DFT results

Q: What does r²SCAN+rVV10 give for Ga4Se3S [P63mc]?
A: The bulk modulus is 33 GPa.

Task: estimate the DFT (r2SCAN) result for Al4GeO8 [C2/m, monoclinic].
Answer: volume 9.9 Å³ per atom

Task: estimate the DFT (r2SCAN) result for Ti3Cu4Ga4 [Immm, orthorhombic] (spin-orbit: if heavy).
Answer: phonon-limited resistivity at 300 K along the best direction in r2SCAN, with any correction for spin-orbit coupling 29.94 μΩ cm, ratio of the highest to the lowest resistivity by direction in r2SCAN, with any correction for spin-orbit coupling 1.57, phonon-limited resistivity at 77 K by Ziman's formula in r2SCAN, with any correction for spin-orbit coupling 6.44 μΩ cm, rise of the phonon-limited resistivity with temperature at 300 K in r2SCAN, with any correction for spin-orbit coupling 0.358 % per K, Drude lifetime of the electrons at 300 K 16.2 fs and plasma energy in r2SCAN 2.84 eV

Task: estimate the r²SCAN+rVV10 result for ZnCN2 [I-42d, tetragonal].
Answer: density 3.42 g/cm³, energy above competing phases -121 meV/atom and cohesive energy 4.91 eV/atom

Q: What does r²SCAN, with independent particles give for Pr2AgAu [P21/m]?
A: The film's extinction coefficient k at 365 nm is 1.91 and the film's refractive index n at 365 nm is 1.79.

Task: estimate the DFT (r2SCAN) result for Sc2Ni [Fd-3m, cubic].
Answer: volume 18.3 Å³ per atom

Q: What does optB86b-vdW give for Ti4As3 [I-43d, cubic]?
A: The net moment is 0.00 μB per atom.

Task: estimate the DFT (r2SCAN) result for V4W3Al [Pmmm, orthorhombic].
Answer: density 11.30 g/cm³, energy above competing phases 51 meV/atom, cohesive energy 5.90 eV/atom and states at Fermi level 0.62 per eV per atom